Task: estimate the DFT (PBEsol) result for neutral Hᵢ in rubidium hexachloroplumbate(IV) [Fm3̄m, cubic] (36-site supercell) (remark: doubtful: the moment doesn't fit the electron count, so bands are partly filled on this k-mesh).
Answer: total spin magnetic moment of the cell 0.750 μB and largest local magnetic moment (spin contribution) 0.193 μB

Q: What does r2SCAN meta-GGA give for Se substituting for As (next to 1 Ga and 3 In) in InGa2PAs2 [P3m1] (25% Se) (remark: doubtful)?
A: The total spin magnetic moment of the cell is 0.387 μB and the largest local magnetic moment (spin contribution) is 0.044 μB.

Task: estimate the AM05 result for a neutral Rb vacancy (8-fold site) in Rb2Hf2O5 [P4/mmm] (36-atom cell) (remark: doubtful: the moment doesn't fit the electron count, so bands are partly filled on this k-mesh).
Answer: total spin magnetic moment of the cell 0.553 μB and largest local magnetic moment (spin contribution) 0.039 μB

Task: estimate the PBE+D3 result for Mg(Al) (site 5 of 5) in Al₅InN₆ [Cm, monoclinic] (1 out of 15).
Answer: total spin magnetic moment of the cell 0.928 μB and largest local magnetic moment (spin contribution) 0.174 μB